{"formula": "HfTi3Al2C2", "sg": "No. 156", "xc": "r²SCAN+rVV10", "remark": "doubtful: it includes the strain energy of another functional's geometry", "formation energy [eV/atom]": -0.8}
{"formula": "AuNiIn8", "sg": "C222", "xc": "PBE", "formation energy [eV/atom]": -0.1}
{"formula": "Ti5RuAl10", "sg": "No. 99", "xc": "LDA", "remark": "doubtful: it includes the strain energy of another functional's geometry", "formation energy [eV/atom]": -0.5}
{"formula": "CoIr2NiAl4", "sg": "I4mm", "xc": "optB88-vdW", "remark": "doubtful: it includes the strain energy of another functional's geometry", "formation energy [eV/atom]": -0.8}